When AgNiW₂ (Pmm2) (P = 4 GPa) is calculated with r2SCAN, the lattice constant a is 2.676 Å, the lattice constant b is 4.406 Å, the lattice constant c is 4.933 Å, the density is 15.25 g/cm³, the mean distance to the nearest neighbour is 2.646 Å and the mean distance from the Ni site to its 12 nearest neighbours is 2.735 Å.

When Al₃Ga₂InAs₆ (P3m1) is calculated with r2SCAN, the lattice constant a is 4.050 Å, the lattice constant c is 20.06 Å, the density is 4.574 g/cm³ and the mean distance to the nearest neighbour is 2.473 Å.